Calculated properties

With DFT (r2SCAN), we obtain for YZn2MoO6 in P1, no. 1 a total magnetic moment per atom of 0.02 μB/atom.
With r2SCAN+rVV10, we obtain for Cu2Hg2SnSe5 in P1, no. 1 a total magnetic moment per atom of 0.00 μB/atom.
With DFT (r2SCAN), we obtain for La2MnCd2P4 in P63/mmc, no. 194 a total magnetic moment per atom of 0.00 μB/atom.
Calculations on Nb5N2 in P21, no. 4 with DFT (r2SCAN) yield a total magnetic moment per atom of 0.00 μB/atom.